Computed values

With r2SCAN, we obtain for the scandium vanadium silicide ScVSi (space group P4/nmm) a states at the Fermi level per eV per atom of its element (Sc 3d) of 0.59, a states at the Fermi level per eV per atom of its element (V 3d) of 0.72 and a states at the Fermi level per eV per atom of its element (Si 3p) of 0.090. With r2SCAN, we obtain for the cobalt nickel germanide Co2Ni8Ge (space group C2/m) a states at the Fermi level per eV per atom of its element (Co 3d) of 1.07, a states at the Fermi level per eV per atom of its element (Ni 3d) of 0.87, a states at the Fermi level per eV per atom of its element (Ge 4s) of 0.078 and a states at the Fermi level per eV per atom of its element (Ge 4p) of 0.25. Calculations on the Th-Mg compound ThMg2 (space group Fd-3m) with r2SCAN yield a states at the Fermi level per eV per atom of its element (Th 6d) of 1.53 and a states at the Fermi level per eV per atom of its element (Th 5f) of 0.28. Calculations on the scandium nickel germanide ScNi2Ge3 (space group I4/mmm) with r2SCAN yield a states at the Fermi level per eV per atom of its element (Sc 3d) of 0.70, a states at the Fermi level per eV per atom of its element (Ni 3d) of 0.56, a states at the Fermi level per eV per atom of its element (Ge 4s) of 0.033 and a states at the Fermi level per eV per atom of its element (Ge 4p) of 0.25. With r2SCAN, we obtain for Ni3Rh2 (space group I4/mmm) a states at the Fermi level per eV per atom of its element (Ni 3d) of 0.82 and a states at the Fermi level per eV per atom of its element (Rh 4d) of 0.85. Calculations on Mg12In5Ga2 (space group C2/m) with r2SCAN yield a states at the Fermi level per eV per atom of its element (In 5s) of 0.097, a states at the Fermi level per eV per atom of its element (In 5p) of 0.45, a states at the Fermi level per eV per atom of its element (Ga 4s) of 0.062 and a states at the Fermi level per eV per atom of its element (Ga 4p) of 0.44. Calculations on the zirconium cobalt phosphide ZrCoP (space group Pnma) with r2SCAN yield a states at the Fermi level per eV per atom of its element (Zr 4d) of 0.12, a states at the Fermi level per eV per atom of its element (Co 3d) of 0.26 and a states at the Fermi level per eV per atom of its element (P 3p) of 0.030. With r2SCAN, we obtain for V2ReRu (space group P4/mmm) a states at the Fermi level per eV per atom of its element (V 3d) of 1.19, a states at the Fermi level per eV per atom of its element (Re 5d) of 0.19 and a states at the Fermi level per eV per atom of its element (Ru 4d) of 0.56. Calculations on the barium gold arsenide BaAu4As2 (space group C2/m) with r²SCAN+rVV10 yield a states at the Fermi level per eV per atom of its element (Ba 5d) of 0.15, a states at the Fermi level per eV per atom of its element (Au 5d) of 0.089, a states at the Fermi level per eV per atom of its element (As 4s) of 0.018 and a states at the Fermi level per eV per atom of its element (As 4p) of 0.45. Calculations on the Ta-Ni-Cu compound TaNi6Cu (space group P-6m2) with r2SCAN yield a states at the Fermi level per eV per atom of its element (Ta 5d) of 0.17, a states at the Fermi level per eV per atom of its element (Ni 3d) of 0.73 and a states at the Fermi level per eV per atom of its element (Cu 3d) of 0.20. With r2SCAN, we obtain for the lanthanum silver silicide La5AgSi3 (space group P-62m) a states at the Fermi level per eV per atom of its element (La 5d) of 0.55, a states at the Fermi level per eV per atom of its element (La 4f) of 0.049, a states at the Fermi level per eV per atom of its element (Ag 4d) of 0.015 and a states at the Fermi level per eV per atom of its element (Si 3p) of 0.14. Calculations on NaTl3Mn2Br9 (space group P-3m1) with r²SCAN+U+rVV10 yield a states at the Fermi level per eV per atom of its element (Tl 6s) of 0.00, a states at the Fermi level per eV per atom of its element (Tl 6p) of 0.00, a states at the Fermi level per eV per atom of its element (Mn 3d) of 0.24 and a states at the Fermi level per eV per atom of its element (Br 4p) of 0.15.